At the r2SCAN meta-GGA level, rhombohedral titanium vanadium oxide (TiV<sub>3</sub>O<sub>6</sub>) (No. 146) (+1% biaxial strain in the (0001) plane) shows a magnetic moment of 0.15 μB/atom.
According to DFT (PBEsol), trigonal iron nickel telluride (FeNiTe<sub>2</sub>) (No. 164) (-3% biaxial strain in the (10-10) plane) has a lattice constant c of 5.057 Å, a density of 9.287 g/cm³, a mean distance to the nearest neighbour of 2.532 Å, a shortest distance from Ni to its first shell of neighbours of 2.528 Å, a longest distance from Ni to its first shell of neighbours of 2.643 Å and a strain normal to the (10-10) plane of 2.800 %.
At the r2SCAN meta-GGA level, wurtzite CdSe (No. 186) shows a bulk modulus of 51 GPa. In experiments on it, the bulk modulus is 54 GPa (polycrystal, 298 K).
According to HSE06 hybrid DFT, tetragonal Ba1 O6 Sn1 Sr1 Zr1 (No. 84) has a computed band gap of 5.84 eV.